Calculated properties

- layered hexagonal AlN (flatness imposed) with an P content of 4.17% on the anion sublattice, fully relaxed Al₄₈P₂N₄₆ supercell: r²SCAN+rVV10 volume per cation site 20.13 Å³, c/a ratio 1.279
- Y-doped polar orthorhombic HfO₂ (Pca2₁) with Y on 6.25% of cation sites and charge-compensating vacancies on 1.56% of O sites, (111) film, -3% biaxial strain, Hf₃₀Y₂O₆₃ SQS cell, homogeneous polarization switching via the tetragonal phase: r²SCAN+rVV10 volume per cation site (at the transition state) 32.86 Å³, calculated band gap (at the transition state) 4.19 eV
- planar-constrained hexagonal h-AlN with 16.7% of the cations replaced by Ca and 16.7% by Hf, epitaxially strained to the (0001) plane of the wurtzite phase at -2% biaxial strain, single Al₃₂Ca₈Hf₈N₄₈ SQS: r²SCAN+rVV10 volume per cation site 21.79 Å³, c/a ratio 1.490, mean in-plane stress (positive if tensile) -30.3 GPa
- Zr-doped layered hexagonal Al₀.₇₅Sc₀.₂₅N with charge-compensating cation vacancies (Zr on 6.25%, vacancies on 2.08% of cation sites), layers held flat, epitaxially strained to the (0001) plane of the wurtzite phase at -3% biaxial strain, single Al₃₂Sc₁₂Zr₃N₄₈ SQS: r²SCAN+rVV10 volume per cation site 20.61 Å³, c/a ratio 1.484, mean in-plane stress (positive if tensile) -37.8 GPa
- wurtzite Al₀.₇₅Sc₀.₂₅N co-doped with Zn (8.33% of cation sites) and Ti (8.33% of cation sites), cell relaxed to zero stress, single Al₂₈Sc₁₂Ti₄Zn₄N₄₈ SQS, all units switched together via the layered hexagonal phase: r²SCAN+rVV10 volume per cation site (at the transition state) 21.93 Å³, c/a ratio (at the transition state) 1.295, calculated band gap (at the transition state) 1.35 eV
- Pca2₁ HfO₂ with La on 3.12% and P on 3.12% of the cation sites, 0 GPa, one Hf₃₀LaPO₆₄ quasirandom supercell, lowest of the unconstrained ferroelectric switching paths found, 32 formula units: r²SCAN+rVV10 volume per cation site (at the transition state) 33.54 Å³, calculated band gap (at the transition state) 4.39 eV
- layered hexagonal (held flat) GaN with In on 16.7% of the cation sites, clamped to the wurtzite phase's (0001) plane at 0% biaxial strain, one quasi-random Ga40In8N48 cell: r²SCAN+rVV10 volume per cation site 23.48 Å³, c/a ratio 1.600, mean in-plane stress (positive if tensile) -16.9 GPa
- antipolar orthorhombic (Pbca) HfO2 with Sc on 12.5% of the cation sites and Mo on 6.25% of the cation sites, stress-free, one quasi-random Hf26Sc4Mo2O64 cell: r²SCAN+rVV10 volume per cation site 32.65 Å³
- AlN in the NaCl (B1) structure containing 4.17% indium and 4.17% lanthanum on the metal sites, zero stress, one Al₄₄In₂La₂N₄₈ special quasirandom structure (SQS): r²SCAN+rVV10 volume per cation site 17.85 Å³
- Sc-doped polar orthorhombic ZrO₂ (Pca2₁) with Sc on 12.5% of cation sites and charge-compensating vacancies on 3.12% of O sites, (001)-oriented film at -2% biaxial strain, single Zr₂₈Sc₄O₆₂ special quasirandom structure, lowest unconstrained polarization-switching path found for 32 formula units: r²SCAN+rVV10 (remark: the polar phase is strongly distorted) volume per cation site (at the transition state) 32.79 Å³, calculated band gap (at the transition state) 4.18 eV